Computed values

monoclinic intermetallic Sc2Pt3Cu4 (space group C2/m, no. 12) / DFT-r2SCAN / interband ε2 (0.5 eV) 51 / interband ε2 (0.75 eV) 44 / interband ε2 (1 eV) 34 / interband ε2 (1.25 eV) 22 / interband ε2 (1.5 eV) 18 / interband ε2 (2 eV) 17
tetragonal CaAu2Si2 (calcium gold silicide) (space group P4/nmm, no. 129) / DFT-r2SCAN / interband ε2 (3 eV) 12 / interband ε2 (5 eV) 6.9